formula, symmetry, system, theory, result
InBiV2O8, I-4, -, HSE06, lattice constant a 5.002 angstrom; cell parameter along the c axis 11.32 angstrom; crystal density 6.494 g/cc; mean nearest-neighbour (NN) spacing 1.819 angstrom
Sr3GeO5, P-43m, -, HSE06, lattice constant a 5.309 angstrom; crystal density 4.611 g/cc; mean nearest-neighbour (NN) spacing 2.112 angstrom
Zr2MnRh, P4/mmm, "P4/mmm ordering, 33% unlike pairs", r²SCAN, lattice constant a 3.227 angstrom; cell parameter along the c axis 6.446 angstrom; crystal density 8.419 g/cc; mean nearest-neighbour (NN) spacing 2.774 angstrom
In4Ga3N2As5, R3m, -, r²SCAN, lattice constant a 3.971 angstrom; cell parameter along the c axis 68.61 angstrom; crystal density 5.694 g/cc; mean nearest-neighbour (NN) spacing 2.360 angstrom